DFT results

We ran PBEsol on the (0 0 1) face of FeSi-type AuBe (t_film = 11.6 Å) and found that its surface energy σ is 1.3 J/m^2. When the (1 0 0) face of Mo1 Ta1 [Cmmm, #65] (t_film = 6.5 Å) is calculated with PBE, the surface energy σ is 3.3 J/m^2.